Simulation summary

Calculations on HfTaV4 in F-43m with HSE06 yield a lowest zone-centre optic mode frequency (negative when imaginary) of -100.2 cm⁻¹.
Calculations on Sr6SSe3Te2 in C2/m, monoclinic with PBEsol yield a lowest zone-centre optic mode frequency (negative when imaginary) of 48.62 cm⁻¹, a mean clamped-ion dielectric constant of 5.638, a mean phonon thermal conductivity κ_ph at a temperature of 300 K of 3.916 W/(m K), a direction-averaged lattice contribution to the thermal conductivity at 300 K with every element isotopically pure of 3.970 W/(m K) and an isotropically averaged refractive index n(λ → ∞) of 2.374.
Calculations on ZnAl2ZrN4 in Pm, monoclinic with PET-MAD-S 1.6+D3(BJ) (machine-learned potential) yield a lowest zone-centre optic mode frequency (negative when imaginary) of 142.3 cm⁻¹.
Calculations on Sc2AlF9 in P-3m1 (-2.4% biaxial strain in the (0001) plane, other dimensions held) with r2SCAN yield a lowest zone-centre optic mode frequency (negative when imaginary) of -67.74 cm⁻¹, a mean clamped-ion dielectric constant of 2.058, an isotropically averaged refractive index n(λ → ∞) of 1.435 and a birefringence Δn (n_e − n_o) of 0.010.